Calculated properties

ScIrGe (P4/nmm) / r²SCAN / CIE L* 73 / CIE 1976 a* coordinate -7 / b* value -3 / chroma in the CIE L*a*b* colour space 7
Sc₂Pd₃Ag₄ (C2/m) / r²SCAN / CIE L* 73 / CIE 1976 a* coordinate 1 / b* value -2 / chroma in the CIE L*a*b* colour space 2
InGa₄Bi (F4̄3m) / r²SCAN / CIE L* 96 / CIE 1976 a* coordinate 0.00 / b* value 0.00 / chroma in the CIE L*a*b* colour space 0.00
Ni2IrB (Cmcm) / r²SCAN / CIE L* 83 / CIE 1976 a* coordinate 1 / b* value 7 / chroma in the CIE L*a*b* colour space 7
CaZrBi (P4/nmm) / r2SCAN+rVV10 / CIE L* 66 / CIE 1976 a* coordinate 1 / b* value -7 / chroma in the CIE L*a*b* colour space 7
NaCaPt₂P₂ (Pmc2₁) / r²SCAN / CIE L* 71 / CIE 1976 a* coordinate 1 / b* value 2 / chroma in the CIE L*a*b* colour space 2
Y₃HfRh₄ (P4/mmm) / r²SCAN / CIE L* 71 / CIE 1976 a* coordinate 5 / b* value 11 / chroma in the CIE L*a*b* colour space 12
BaNiIrGe₂ (I4̄m2) / r²SCAN / CIE L* 74 / CIE 1976 a* coordinate 9 / b* value 11 / chroma in the CIE L*a*b* colour space 14
Mg₂RuGe₂ (C2/m) / r²SCAN / CIE L* 74 / CIE 1976 a* coordinate 1 / b* value 0.00 / chroma in the CIE L*a*b* colour space 1
Sc₅Pd₂Al₄ (Pbam) / r²SCAN / CIE L* 80 / CIE 1976 a* coordinate -2 / b* value 3 / chroma in the CIE L*a*b* colour space 3
Sc2GaSi2 (P4/mbm) / r²SCAN / CIE L* 78 / CIE 1976 a* coordinate 1 / b* value -3 / chroma in the CIE L*a*b* colour space 3
Hf₂Pt₉Ge (P4/mmm) / r²SCAN / CIE L* 80 / CIE 1976 a* coordinate 1 / b* value -1 / chroma in the CIE L*a*b* colour space 2
Y₂PtCuGa₄ (Amm2) / r²SCAN / CIE L* 78 / CIE 1976 a* coordinate 1 / b* value 4 / chroma in the CIE L*a*b* colour space 4
BaCaPt4 (F-43m) / r²SCAN / CIE L* 83 / CIE 1976 a* coordinate -6 / b* value 20 / chroma in the CIE L*a*b* colour space 20
Ru₂PdZn₉ (P4/mmm) / r²SCAN / CIE L* 75 / CIE 1976 a* coordinate 1 / b* value 9 / chroma in the CIE L*a*b* colour space 9
ScPd4Cu (C2/m) / r²SCAN / CIE L* 80 / CIE 1976 a* coordinate 0.00 / b* value 2 / chroma in the CIE L*a*b* colour space 2
La₂Rh₉B₆ (P6/mmm) / r²SCAN / CIE L* 73 / CIE 1976 a* coordinate 1 / b* value 7 / chroma in the CIE L*a*b* colour space 7
V₃Zn₃C (Fd3̄m) / r²SCAN / CIE L* 75 / CIE 1976 a* coordinate 3 / b* value -3 / chroma in the CIE L*a*b* colour space 5
CuPt4S8 (R-3m) / r²SCAN / CIE L* 70 / CIE 1976 a* coordinate 1 / b* value -3 / chroma in the CIE L*a*b* colour space 3
La₂PtCuGe₂ (P6̄m2) / r²SCAN / CIE L* 68 / CIE 1976 a* coordinate 17 / b* value 3 / chroma in the CIE L*a*b* colour space 17
Pd₆PtAg₅ (Immm) / r²SCAN / CIE L* 82 / CIE 1976 a* coordinate 0.00 / b* value 6 / chroma in the CIE L*a*b* colour space 6
ScZr2Ni3 (P4/mmm) / r²SCAN / CIE L* 71 / CIE 1976 a* coordinate 1 / b* value 2 / chroma in the CIE L*a*b* colour space 3
VNi₄Pt₃ (I4/mmm) / r²SCAN / CIE L* 87 / CIE 1976 a* coordinate 1 / b* value 1 / chroma in the CIE L*a*b* colour space 1
Hf₂BiAs (P6₃/mmc) / r²SCAN / CIE L* 72 / CIE 1976 a* coordinate 2 / b* value -4 / chroma in the CIE L*a*b* colour space 5